DFT results

An S atom (in SH; bonded to H, and to Hf of the surface; accepting 2 H bonds from O) of reacted H2S (split into SH (on Hf) and H (on O)) on hydroxylated monoclinic HfO2(-111), with 2.3 terminal OH, 2.3 bridging OH and 2.3 H2O per nm² (coverage 0.76 per nm²) was studied in r²SCAN on r²SCAN+rVV10 geometries (remark: other products may be lower), where its net Bader charge of the sulfur atom in the ground state equals -0.62 e, its Bader atomic charge q(S) in the core-hole final state, hole charge counted equals -0.33 e and its core-hole-induced increase in the adsorbate's Bader electron count (overestimates CT) equals 0.28.